Calculated properties

Task: estimate the PBEsol result for CrN (I4/mmm).
Answer: mean density of states in a window of roughly ±0.4 eV centred on E<sub>F</sub> 0.784 states/eV per atom and highest spin magnetic moment among all atomic sites 1.957 μ_B
In experiments on CrN (phase not stated), the ordered moment is 2.4 μB (for Cr, 77 K).

Task: estimate the PBEsol result for CoFe<sub>5</sub>Mn<sub>2</sub>Hf<sub>4</sub> (C2/m, monoclinic).
Answer: mean density of states in a window of roughly ±0.4 eV centred on E<sub>F</sub> 1.115 states/eV per atom, spin polarization ratio near the Fermi energy -1.29 %, highest spin magnetic moment among all atomic sites 1.582 μ_B and E<sub>mix</sub> (ref. Hf<sub>2</sub>MnCo<sub>3</sub> and Hf<sub>2</sub>MnFe<sub>3</sub>, both R-3m) 9.526 meV per atom